Within revTPSS, rhombohedral InGaMgO4 [R3m, rhombohedral] (biaxially strained by +1.6% in the (0001) plane) is found to have an electron effective mass of 0.23 m_e.
Ni4Mo3WSe16 [C2] was studied in r²SCAN, where its density of states N(E) averaged over approximately E_F ± 0.4 eV equals 0.591 states/eV per atom.
Within rSCAN, monoclinic Ba2SOCl2 [C2, monoclinic] is found to have an electron effective mass of 1.02 m_e.
triclinic CdSnAsP [P1, triclinic] was studied in PET-OMat-S (machine-learned potential), where its modulus of rigidity (Hill average) equals 24.85 GPa, its E_VRH equals 63.67 GPa, its max. Γ phonon freq. (computed cell) equals 300.1 1/cm, its ΔE relative to the I212121 configuration equals 2.967 meV atom⁻¹, its isotropic Poisson ratio (VRH) equals 0.281 and its aggregate compressional wave velocity V_P equals 4.029 km/s.
C3H5NTe2 [P-1] was studied in G0W0+BSE, where its binding energy of the first direct exciton equals 1.178 eV, its first bright exciton energy E_X equals 3.323 eV and its refractive index at 589 nm including excitonic effects equals 2.094.
Within SOGGA, CaNiGe2 [Cmcm] is found to have an enthalpy of formation of -0.60 eV atom⁻¹.
Within HSE, Ru5Au [P4/mmm] (on the lattice of Pt5Au) is found to have a bulk modulus B_0 of 131 GPa.
Within GGA-PBEsol, hexagonal Zn3PdGa2Al3 [P-62m, hexagonal] is found to have an enthalpy of formation of -0.15 eV atom⁻¹.
orthorhombic MoP2 [Cmc21, orthorhombic] (-1.5% axial strain in the [100] direction) was studied in r2SCAN+D3(BJ), where its mean atomic volume equals 14.4 Å3/atom.
triclinic C6H2B2Cl2Se4 [P-1, triclinic] (biaxially strained by -1% in the (001) plane) was studied in rVV10 (remark: doubtful), where its hole eff. mass (directional harmonic avg.) equals 2.578 m_e.
rhombohedral Ga4AlP5 [R3m, rhombohedral] (biaxially strained by +2.4% in the (0001) plane) was studied in r²SCAN, where its electron effective mass equals 0.20 m_e.
Within SCAN, tetragonal ScTiHf2Pd12 [I4/mmm, tetragonal] is found to have a density of states N(E) averaged over approximately E_F ± 0.4 eV of 0.171 states/eV per atom.